Calculations on CoBe₃Al₂ [No. 160] with r²SCAN yield a D_calc of 3.77 g/cm3, an energy relative to competing phases of 216 meV per atom, a cohesive energy per atom of 3.98 eV per atom and a DOS(E_F) of 0.27 per eV per atom. With r²SCAN, we obtain for SrHgO₂ [No. 166] a D_calc of 6.58 g/cm3, an energy relative to competing phases of -161 meV per atom and a cohesive energy per atom of 3.84 eV per atom. Calculations on Zr4Al3Ge [Pmm2] with r²SCAN yield a D_calc of 5.48 g/cm3, an energy relative to competing phases of 47 meV per atom, a cohesive energy per atom of 5.30 eV per atom and a DOS(E_F) of 0.59 per eV per atom. Experiment gives KTaO3 (Pm-3m) a density of 7.012 g/cm³ (cubic perovskite). With r²SCAN, we obtain for cubic KTaO₃ a D_calc of 7.01 g/cm3, an energy relative to competing phases of -86 meV per atom and a cohesive energy per atom of 6.39 eV per atom. With r²SCAN, we obtain for LiLuO₂ [No. 141] a D_calc of 7.45 g/cm3, an energy relative to competing phases of 8 meV per atom and a cohesive energy per atom of 6.03 eV per atom. Calculations on Na2PbZnO4 [I-4] with r2SCAN+rVV10 yield a D_calc of 5.64 g/cm3, an energy relative to competing phases of 128 meV per atom and a cohesive energy per atom of 3.75 eV per atom. Calculations on Ca2MgO2Br2 [I4/mmm] with r²SCAN yield a D_calc of 3.67 g/cm3, an energy relative to competing phases of 66 meV per atom and a cohesive energy per atom of 4.73 eV per atom. Calculations on CaThGe₃ [No. 63] with r²SCAN yield a D_calc of 6.95 g/cm3, an energy relative to competing phases of 91 meV per atom, a cohesive energy per atom of 4.54 eV per atom and a DOS(E_F) of 0.34 per eV per atom. With r²SCAN, we obtain for Lu₂OF₄ [No. 51] a D_calc of 6.57 g/cm3, an energy relative to competing phases of 131 meV per atom and a cohesive energy per atom of 6.31 eV per atom. With r2SCAN+rVV10, we obtain for WTc₂Ga [No. 225] a D_calc of 12.89 g/cm3, an energy relative to competing phases of 14 meV per atom, a cohesive energy per atom of 6.36 eV per atom and a DOS(E_F) of 0.57 per eV per atom. With r²SCAN, we obtain for Ba₃CaNd₈Pd₄O₂₀ [No. 87] (non-spin-polarized) a D_calc of 7.30 g/cm3. With GGA-PBE, we obtain for AuBe5-type ZrNi5 [F-43m] a D_calc of 8.48 g/cm3, an energy relative to competing phases of -1 meV per atom, a cohesive energy per atom of 5.33 eV per atom and a DOS(E_F) of 1.16 per eV per atom. With r²SCAN, we obtain for TbNiZn [P-62m] a D_calc of 8.93 g/cm3, an energy relative to competing phases of 4 meV per atom and a DOS(E_F) of 0.69 per eV per atom. Calculations on Cu₃PS₄ [No. 121] with r2SCAN+rVV10 yield a D_calc of 4.29 g/cm3, an energy relative to competing phases of 22 meV per atom and a cohesive energy per atom of 3.88 eV per atom. As measured, Li2O (Fm-3m) has a density of 2013 kg/m³ (298 K). With r²SCAN, we obtain for antifluorite Li₂O a D_calc of 2.06 g/cm3. With r2SCAN+rVV10, we obtain for CrZrO₅ [No. 85] a D_calc of 3.95 g/cm3, an energy relative to competing phases of 72 meV per atom and a cohesive energy per atom of 5.97 eV per atom. Calculations on K₂HgO₂ [No. 139] with r2SCAN+rVV10 yield a D_calc of 5.00 g/cm3, an energy relative to competing phases of -220 meV per atom and a cohesive energy per atom of 2.88 eV per atom. Calculations on VCoB3 [Cmcm] with r²SCAN yield a D_calc of 6.14 g/cm3, an energy relative to competing phases of -4 meV per atom, a cohesive energy per atom of 6.19 eV per atom and a DOS(E_F) of 0.34 per eV per atom. Calculations on RhBO3 [R-3c] with r²SCAN yield a D_calc of 5.96 g/cm3, an energy relative to competing phases of -39 meV per atom and a cohesive energy per atom of 5.79 eV per atom. In experiments on TiOBr2 (phase not stated), the density is 3.42 g/cm³ (293 K). Calculations on TiOBr2 [C2] with r2SCAN+rVV10 yield a D_calc of 4.28 g/cm3, an energy relative to competing phases of 45 meV per atom and a cohesive energy per atom of 4.74 eV per atom. Calculations on YbTe [No. 225] (non-spin-polarized) with r2SCAN+rVV10 yield a D_calc of 8.27 g/cm3, a cohesive energy per atom of 4.21 eV per atom and a DOS(E_F) of 0.439 per eV per atom. With r²SCAN, we obtain for HgZr2AsTe2 [P-3m1] a D_calc of 7.01 g/cm3, a cohesive energy per atom of 4.18 eV per atom and a DOS(E_F) of 0.29 per eV per atom. With optB86b-vdW, we obtain for kyawthuite (BiSbO₄) a D_calc of 8.28 g/cm3 and an energy relative to competing phases of -63 meV per atom. Calculations on Sr₂RuSi [No. 129] with r2SCAN+rVV10 yield a D_calc of 3.99 g/cm3, a cohesive energy per atom of 4.30 eV per atom and a DOS(E_F) of 0.75 per eV per atom.